Computed values

formula, space group, system, method, remark, result
HfSn3O8, Immm, "neutral H interstitial, 24-atom cell, from the pure elements", DFT-LDA, doubtful: it includes the strain energy of another functional's geometry, defect formation energy 0.7 eV
wolframite InTaO4, P2/c, "(001) surface, 5.2 Å film", TPSS, -, electron affinity 3.9 eV
V13W3, Amm2, "Mo substituting for W (next to 12 V and 2 W), 1 in 6", r2SCAN+SOC, -, substitution energy -0.1 eV
(100)-oriented TiRh2 surface, Cmmm, t_film = 7.6 Å, PET-OMAD-S (machine-learned potential), -, surface energy 2.5 J/m2
Ca2Au3InGa4, P-4m2, -, r2SCAN+SOC, -, density of states within about 0.4 eV of the Fermi level 0.362 states/eV per atom
In3BP4, Pmm2, -, PET-OMAD-S (machine-learned potential), -, bulk modulus 76 GPa
(001)-oriented La2NTe surface, P4/nmm, t_film = 9.3 Å, HSE, -, calculated band gap 0.0 eV
Hf2TiNbN4, I-4m2, "neutral hafnium vacancy (V_Hf) (site 1 of 2), 32-atom supercell, referenced to the pure elements", PET-OMat-S (machine-learned potential), -, defect formation energy 2.6 eV
OsBr4, Cmmm, "antimony dopant on an osmium site (Sb_Os), substituted fraction x = 1/6", r2SCAN+rVV10, "doubtful: the moment doesn't fit the electron count, so bands are partly filled on this k-mesh", net spin moment of the cell 2.332 μB; largest spin moment on one atom 1.425 μB
GeSi3C, Cm, "neutral germanium vacancy (V_Ge) (next to 3 C and 1 Si), 40-atom supercell", r²SCAN, -, density of states within about 0.4 eV of the Fermi level 0.161 states/eV per atom
Nb2O5, P-1, "Co substituting for Nb, 1 in 8", SOGGA, doubtful: it includes the strain energy of another functional's geometry, substitution energy 8.9 eV
(10-11)-oriented NiCu2 surface, P-3m1, t_film = 10.2 Å, DFT-LDA, doubtful: it includes the strain energy of another functional's geometry, surface energy 2.1 J/m2
Al, I4/mmm, "Be substituting for Al, 1 in 36", AM05, -, density of states within about 0.4 eV of the Fermi level 0.364 states/eV per atom
Sc2Ni6Si, C2/m, "(110) surface, 8.6 Å film", BEEF-vdW, -, density of states within about 0.2 eV of the Fermi level 0.704 states/eV per atom
BaAu2Si, I4_1/amd, -, LAK, doubtful: it includes the strain energy of another functional's geometry, energy of formation -0.5 eV/atom
TiRhAs, Pnma, "zirconium dopant on a titanium site (Zr_Ti), doped with 25% zirconium", rSCAN, "doubtful: the average over energy may be far from the value at the Fermi level itself, and can even change the other way", density of states within about 0.4 eV of the Fermi level 0.390 states/eV per atom
HMnCl3, P-1, "two-dimensional crystal, 2L", HSE, not the ground state, largest spin moment on one atom 4.590 μB
(100)-oriented In4GaAs2Sb3 surface, Imm2, t_film = 6.7 Å, HSE, -, calculated smallest direct gap 1.046 eV
AgZn2InTe4, I-42m, "copper dopant on a zinc site (Cu_Zn), substituted fraction x = 1/8", HSE, doubtful: it includes the strain energy of another functional's geometry, substitution energy 1.4 eV
(010)-oriented In3Al2P3Sb2 surface, Cm, t_film = 8.4 Å, PBEsol+D3(BJ), -, electron affinity 4.0 eV
(110)-oriented Y2ZrSb3 surface, I4/mmm, t_film = 12.0 Å, HSE, -, density of states within about 0.2 eV of the Fermi level 0.278 states/eV per atom
(110)-oriented RhZnSn surface, F-43m, t_film = 10.7 Å, HISS, doubtful: it includes the strain energy of another functional's geometry, surface energy 1.1 J/m2
anti-PbCl2-type Rb2Te, -, -, BEEF-vdW, doubtful: it includes the strain energy of another functional's geometry, energy of formation -1.0 eV/atom
LiZnCl3, Cmc21, "sheet, 1 layer", rVV10, -, mean electron mass 0.51 m_e
Nb2VCN2, P3m1, -, HSE, -, density of states within about 0.4 eV of the Fermi level 0.324 states/eV per atom
RhIn6, P4/mmm, "neutral antisite indium on the rhodium sublattice (In_Rh), 28-atom simulation cell, Rh-rich chemical potentials", r²SCAN, -, defect formation energy 1.9 eV
Hf2SnS4Se2, Cm, "two-dimensional crystal, 2L", HSE06+D3, -, calculated band gap 1.4 eV
LaPtCu4, F-43m, "neutral Pt vacancy, 24-atom cell", r²SCAN, -, mean outward shift of the defect site's first shell of neighbours 0.029 Å; largest shift of a host atom 0.057 Å
Ba3SiCl2, Immm, "selenium dopant on a chlorine site (Se_Cl), substituted fraction x = 1/10", r²SCAN, -, lattice constant a 4.788 Å; lattice constant b 6.547 Å; lattice constant c 14.00 Å; mean distance from the doped site to its 6 nearest neighbours 3.296 Å; change in volume per atom 0.187 %
Au2Cl3F, C2, -, optB88-vdW, doubtful: the cell and its end members may not have kept one structure, energy of mixing from AuF2 and AuCl2 in the Cmce structure -23.85 meV/atom
purple plague (AuAl2), -, "niobium dopant on a gold site (Nb_Au), substituted fraction x = 1/8", r2SCAN+rVV10, doubtful: it includes the strain energy of another functional's geometry, substitution energy 3.4 eV
CuP4, P21/c, "(010) surface, 9.7 Å film", r²SCAN, doubtful, density of states within about 0.2 eV of the Fermi level 0.331 states/eV per atom